Calculated properties

r²SCAN gives tetragonal ScLiO$_{2}$ in I4$_{1}$/amd a bulk modulus B of 131 GPa.

the study of doping limits (r2SCAN+rVV10, against HSE06's band edges) predicts that PbGe3S4 in Pm has an n-type Fermi-level limit below E$_{C}$ of 0.60 eV.

the study of a defect (r2SCAN, against HSE06's band edges) predicts that the point defect S$_\text{i}$ in β-MoMgO$_{4}$ has a ΔE$_{f}$ of the defect at midgap under optimal growth conditions for its formation of 2.94 eV and a ΔE$_{f}$ of the interstitial (E$_{F}$ at mid-gap, μ of the pure element) of 2.70 eV.

G0W0 with spin-orbit coupling predicts that tetragonal ScAgBa$_{2}$O$_{4}$ in P4/mmm has a computed VBM–CBM gap of 3.3 eV.

LDA gives B19 MoIr in Pmma a mass per unit volume of 16.74 g/cm3, an E$_{compound}$ − E$_{competing}$ phases of -81 meV per atom and a DOS(E$_{F}$) of 0.65 per eV per atom.

r²SCAN predicts that Dy5Zn3 in I4/mcm (remark: 4f moments left out) has a net spin moment of 0.0 Bohr magnetons per atom.

r2SCAN+rVV10 predicts that hexagonal BTe in P6$_{3}$/mmc has an E$_{form}$ of 0.2 eV per atom.

r²SCAN gives orthorhombic PtFe$_{5}$ in Cmmm a shear modulus of 83 GPa and an E of 219 GPa.

r2SCAN+rVV10 predicts that a monoclinic SnLi$_{2}$S$_{3}$(13-3) slab in C2/c has a surface energy of 0.5 J m-2.

r²SCAN predicts that cubic Be$_{2}$RhMn in Fm-3m has a transport spin polarization (negative if minority spins dominate) of -5 %, a smallest unscreened plasma frequency for any polarisation direction of 6.06 eV, a largest plasma energy ħω_p along any direction of 6.06 eV, a resistivity–MFP product of 11.0 10⁻¹⁶ Ω m², a resistivity times electron mean free path along the axis where the product is smallest of 11.0 10⁻¹⁶ Ω m² and a highest ρλ among the transport axes of 11.0 10⁻¹⁶ Ω m².

HSE06+TS (on r2SCAN+D4's structures) gives rhombohedral AlAsO$_{3}$ in R-3 (scheme: MBD-FI, parts: layers) an exfoliation energy from HSE06 with the Tkatchenko–Scheffler correction of 21.33 meV Å⁻².

r2SCAN+rVV10 predicts that Gd4Zr3O12 in P-1 has a computed VBM–CBM gap of 4.5 eV.

r²SCAN predicts that tetragonal SnAc$_{2}$Te in I4$_{1}$/amd has a bulk modulus B of 46 GPa.

r2SCAN+rVV10 predicts that hexagonal MoMgN$_{2}$ in P6$_{3}$/mmc has an E$_{form}$ of -1.1 eV per atom.

GGA-PBEsol predicts that a tetragonal RuZr$_{5}$Sb$_{2}$(310) slab in I4/mcm has a surface energy of 1.5 J m-2.

r²SCAN predicts that monoclinic Sr$_{3}$TeO$_{6}$ in P2$_{1}$/c has an optical dielectric constant calculated with r2SCAN of 3.39.